Compound & Symmetry & Theory & Lowest plasma frequency of any direction [eV] & Highest plasma frequency of any direction [eV] & Plasma frequency along a [eV] & Plasma frequency along b [eV] & Plasma frequency along c [eV] & Root-mean-square Fermi velocity [10⁵ m/s] \\
\hline
monoclinic NaNi4O8 & C2/m & DFT-r2SCAN & 0.94 & 1.68 & 1.42 & 1.68 & 0.98 & 1.38 \\
tetragonal Ta3W & P4/mmm & DFT-r2SCAN & 4.46 & 7.56 & 7.56 & 7.56 & 4.46 & 5.61 \\